DFT results

CoSi2, large 1-ML-high island on the (111)-oriented surface, fluorite structure, unreconstructed, Wulff shape at 0 K from the A step (close-packed, with a square microfacet), the B step (close-packed, with a triangular microfacet) and the open step along [11-2] / RPBE on rescaled PBEsol geometries (remark: the same calculation in r2SCAN+rVV10 missed its lab check) / island aspect ratio (maximum width/minimum width): 1.07 / relative contribution of A-type edges to the island's boundary length: 0.0 % / fraction of the island perimeter occupied by B steps: 67 % / open [11-2] step share of the island perimeter: 33 %